Calculated properties

Compound & System & Theory & Remark & Result \\
\hline
gas-phase reaction Zn(SiMe3)2 → Zn(SiMe3) + SiMe3 & - & ωB97M-V//PBE0-D3(BJ) & - & bond dissociation enthalpy at 298 K 266.9 kJ/mol; G(products) − G(reactants) at 298 K and 1 bar 214 kJ/mol; G(products) − G(reactants) at 500 K and 1 bar 177 kJ/mol; G(products) − G(reactants) at 700 K and 1 bar 140 kJ/mol \\
gas-phase reaction Zr(iBu)(NMe2)3 → Zr(NMe2)3 + iBu & - & ωB97M(2)//PBE0-D3(BJ) & not checked against measurements & bond dissociation enthalpy at 298 K 297.0 kJ/mol \\
the gas-phase reaction TaEt → Ta + Et & - & PBE0-D3(BJ) & spin-orbit coupling is treated only roughly & bond dissociation enthalpy at 298 K 195.6 kJ/mol; entropy of reaction at 298 K and 1 bar 112 J/(mol K) \\
the gas-phase reaction Y(mmp)3 → Y(mmp)2 + mmp & mmp: 1-methoxy-2-methyl-2-propoxo & ωB97M(2)//PBE0-D3(BJ) & not checked against measurements; the functionals disagree widely & bond dissociation enthalpy at 298 K 546.1 kJ/mol \\
the gas-phase reaction ZnMeBr → ZnBr + Me & - & ωB97M(2)//PBE0-D3(BJ) & the same calculation in ωB97M-V missed its lab check & bond dissociation enthalpy at 298 K 315.4 kJ/mol \\
gas-phase reaction Si(NMe2)3(OAc) → Si(NMe2)3 + OAc & - & r²SCAN-D4//PBE0-D3(BJ) & not checked against measurements & bond dissociation enthalpy at 298 K 469.7 kJ/mol \\
the gas-phase reaction SiF4(AsH3) → SiF4 + AsH3 & - & CCSD(T)//PBE0-D3(BJ) & not checked against measurements; a ligand is only loosely held & bond dissociation enthalpy at 298 K 1.6 kJ/mol \\
gas-phase reaction NbMeCl4 → NbCl4 + Me & - & r²SCAN-D4//PBE0-D3(BJ) & not checked against measurements & bond dissociation enthalpy at 298 K 161.2 kJ/mol \\
gas-phase reaction BiMe2(SiMe3) → BiMe2 + SiMe3 & - & r²SCAN-D4//PBE0-D3(BJ) & not checked against measurements & bond dissociation enthalpy at 298 K 208.1 kJ/mol \\
gas-phase reaction Pt(CO)3(NH3) → Pt(CO)3 + NH3 & - & PBE0-D3(BJ) & not checked against measurements & bond dissociation enthalpy at 298 K 19.3 kJ/mol; entropy of reaction at 298 K and 1 bar 125 J/(mol K) \\
gas-phase reaction Cr(C6H6)(CO)3 → Cr(C6H6)(CO)2 + CO & - & ωB97M-V//PBE0-D3(BJ) & this method missed its lab check; unsure, as CCSD(T) disagrees; a ground state's spin is unsure & bond dissociation enthalpy at 298 K 172.7 kJ/mol; G(products) − G(reactants) at 298 K and 1 bar 120 kJ/mol; G(products) − G(reactants) at 500 K and 1 bar 83 kJ/mol; G(products) − G(reactants) at 700 K and 1 bar 47 kJ/mol \\
gas-phase reaction Ta(NtBu)Cl3 → Ta(NtBu)Cl2 + Cl & - & CCSD(T)//PBE0-D3(BJ) & - & bond dissociation enthalpy at 298 K 470.5 kJ/mol \\